First-principles data

DFT-r2SCAN predicts that the (01-18) surface of HfTi2TaC3N (space group R3m) has a r2SCAN molecular adsorption energy of NH3 of -1.00 eV.
r2SCAN+rVV10 predicts that rhombohedral SnIn4Pt3 (space group R-3m, #166) has a volume per atom of 20.8 A^3/atom.
DFT-r2SCAN gives a neutral O-site vacancy in rhombohedral WSr3O6 (space group R-3, #148) (O-rich growth conditions) an E_f of 6.26 eV.
DD-RSH-CAM with spin-orbit coupling gives orthorhombic AgKCsSeCl (space group Cmc2_1, #36) a calculated DD-RSH-CAM minimum direct gap minus fundamental gap of 0.00 eV.
the study of doping limits (r2SCAN, against HSE06's band edges) predicts that hexagonal AlInO3 (space group P6_3/mmc, #194) has a p-type pinning level E_pin − E_VBM of 0.76 eV and an n-type doping limit (E_CBM − E_F) of -0.65 eV.
r2SCAN+rVV10 gives tetragonal AlGeTaO6 (space group P4_2nm, #102) a net magnetic moment μ of 0.00 μB per atom.
DFT-r2SCAN gives triclinic ReCu2O5 (space group P-1, #2) (remark: the magnetic order is undecided) a net magnetic moment μ of 0.12 μB per atom.
DFT-r2SCAN gives the (211) surface of orthorhombic Al4PtSr (space group Pmma, #51) a surface formation energy of 1.01 J m⁻².
r2SCAN+rVV10 predicts that 3R-NbS2 has a maximum magnetic moment on an individual atom of 0.43 μB, a μ_0M_s of 0.00 T and an energy advantage of parallel spin alignment over the best alternative arrangement of -8 meV per magnetic atom.
DFT-r2SCAN gives Ca2NbO4 (space group Pbca) a formation energy per atom of -3.06 eV per atom.
DFT-PBEsol gives trigonal Ti4Pt2N3 (space group P-3m1, #164) a formation energy per atom of -1.52 eV per atom.
DFT-r2SCAN predicts that monoclinic Ti2HfO6 (space group C2/m, #12) has a volume per atom of 13.4 A^3/atom.
r2SCAN+rVV10 predicts that W2Te3Se (space group P63/mmc) (elements: metals) has an energy cost of the most favourable interchange of two atoms of different species of 6.28 eV.
DFT-r2SCAN gives monoclinic HfAl2O5 (space group P2/m, #10) a volume per atom of 11.2 A^3/atom.
DFT-r2SCAN gives hexagonal Ti3LiO2 (space group P6_3/mmc, #194) a ρ_calc of 4.26 g/cm3, an E_hull (compound itself excluded from the hull) of 85 meV per atom, a cohesive energy (E_coh) of 5.45 eV per atom and a DOS at the Fermi level of 0.68 per eV per atom.
DFT-r2SCAN gives Sc2Hf14Ga5C10Br (space group P63/mmc) a ρ_calc of 10.60 g/cm3, an E_hull (compound itself excluded from the hull) of 27 meV per atom, a cohesive energy (E_coh) of 6.86 eV per atom and a DOS at the Fermi level of 0.22 per eV per atom.
DFT-PBEsol gives monoclinic Ta2Hf2C3 (space group C2/m, #12) a volume per atom of 13.0 A^3/atom.
RPBE gives the (10-10) surface of hexagonal AgMg5 (space group P-6m2, #187) a DFT-RPBE adsorption energy E_ads of Cl of -1.77 eV, a ΔE_ads(OH) at the RPBE level of -1.36 eV and a RPBE adsorption energy of Cl relative to that of OH of -0.41 eV.
DFT-r2SCAN gives monoclinic Pt4Ni3CoMn (space group Cm, #8) a net magnetic moment μ of 1.06 μB per atom.
DFT-r2SCAN gives orthorhombic MoBa29O32 (space group Cmmm, #65) a formation energy per atom of -2.69 eV per atom.
r2SCAN+rVV10 gives the (01-12) surface of rhombohedral RhAgS2 (space group R-3m, #166) an IP of 5.57 eV.
DFT-r2SCAN gives the (0001) surface of hexagonal Ni3Si (space group P6_3/mmc, #194) (spin-restricted) a workfunction of 5.07 eV.
DFT-r2SCAN predicts that orthorhombic VRbO3 (space group Pbcm, #57) has a net magnetic moment μ of 0.00 μB per atom.
r2SCAN+U+rVV10 gives the (101) surface of MoCuO4-III a surface formation energy of 0.78 J m⁻².